First-principles data

crystal	space group	system	functional	remark	defect formation enthalpy ΔHf [eV]
AuBa₂Ge₃In₄	P4̄m2	neutral In antisite on the Ba site, 30-atom supercell, referenced to the pure elements	r2SCAN+SOC	doubtful: it includes the strain energy of another functional's geometry	2.64
Pt3Ni	P-6m2	neutral Ni-on-Pt antisite (next to 12 Pt), 36-atom cell, Pt-rich	r2SCAN+rVV10	doubtful: it includes the strain energy of another functional's geometry	0.03
As₃Nb₅P₃Ta	Imm2	neutral Nb vacancy defect (site 2 of 5), 48-atom supercell, referenced to the pure elements	r2SCAN	-	4.23
C₃P₂Ti₅	R3̄m	neutral C vacancy defect (site 1 of 2), 40-atom supercell, referenced to the pure elements	r2SCAN	-	2.55
ordered MgRh₂Sn₀.₅Ge₀.₅	P4/mmm	neutral O at an interstitial site, 32-atom supercell, referenced to the pure elements	OFR2	doubtful: it includes the strain energy of another functional's geometry	-0.44
AsO₆PbV	P312	neutral Li at an interstitial site, 27-atom supercell, referenced to the pure elements	PBEsol	-	-2.48
HfN₃NbTa	P3m1	neutral O at an interstitial site, 48-atom supercell, referenced to the pure elements	r2SCAN	doubtful	0.59
AlInN₃Sc	C2/c	neutral Al antisite on the In site, 36-atom supercell, referenced to the pure elements	PBEsol	-	-2.78
TaVSi2As2	P4mm	neutral Ta-on-As antisite (next to 4 As, 4 Ta and 1 V), 24-atom cell, from the pure elements	PBEsol	-	3.13
Ba₆NPd	C2/m	neutral H at an interstitial site, 32-atom supercell, referenced to the pure elements	WC	doubtful: it includes the strain energy of another functional's geometry	-0.97
Hf2Ti2S5Se3	Pm	neutral Cu interstitial, 24-atom cell, from the pure elements	r2SCAN+D3(BJ)	-	0.08
Ni₃Sn₂Zr₂	R3m	neutral Sn vacancy defect (7-fold site), 28-atom supercell, referenced to the pure elements	PBEsol	-	2.36
TaNb14Sn	P4/mmm	neutral Nb vacancy (site 4 of 5), 32-atom cell, from the pure elements	HSE06	doubtful: it includes the strain energy of another functional's geometry	2.46
CoPd5As	P4/mmm	neutral As vacancy, 28-atom cell, from the pure elements	PBEsol	-	2.95
HfZrPtTe6	P3m1	neutral Te vacancy (site 3 of 6), 36-atom cell, from the pure elements	rev-vdW-DF2	doubtful: it includes the strain energy of another functional's geometry	3.47
Cs2Na3LiAs2	Pm	neutral Li vacancy, 32-atom cell, from the pure elements	PBEsol+D3(BJ)	doubtful: it includes the strain energy of another functional's geometry	1.25
Ag₉BS₆	P1	neutral S vacancy defect (site 6 of 6), 32-atom supercell, referenced to the pure elements	r2SCAN+D3(BJ)	-	1.30
CuPtSb	F-43m	neutral Cu vacancy, 24-atom cell, from the pure elements	vdW-DF-C09	doubtful: it includes the strain energy of another functional's geometry	0.40
AuCu2GaTe4	I-42m	neutral Ga interstitial, 32-atom cell, from the pure elements	r2SCAN	-	-0.27
GaIn₂SSe₂	P3m1	neutral In antisite on the Ga site (site 1 of 2), 36-atom supercell, referenced to the pure elements	rVV10	-	0.06
AuO₆Sc₃	P1̄	neutral Au antisite on the Sc site (6-fold site), 30-atom supercell, referenced to the pure elements	r2SCAN	-	10.12
C₂OTi₃	C2/m	neutral C vacancy defect (site 3 of 3), 36-atom supercell, referenced to the pure elements	rev-vdW-DF2	doubtful: it includes the strain energy of another functional's geometry	1.97
As₂Ga₃In₄Sb₅	P1	neutral Sb antisite on the Ga site (next to 3 As and 3 Sb), 28-atom supercell, referenced to the pure elements	PBEsol	-	0.09
CuGe₂P₃	Imm2	neutral O at an interstitial site, 30-atom supercell, referenced to the pure elements	HSE06	doubtful: it includes the strain energy of another functional's geometry	-1.07